Calculated properties

In2AlP3 (space group I-4m2) / PBEsol / θD from elastic constants 342.9 K
La2Se2S (space group P-3m1) / PBEsol (remark: doubtful: it relaxed to a cell whose proportions differ from the given one's by over 8%) / θD from elastic constants 162.4 K
beta-CoGa, constrained to the CoAl lattice / r²SCAN / θD from elastic constants 385.1 K
Li3As (space group P6_3/mmc) / PBEsol / θD from elastic constants 462.1 K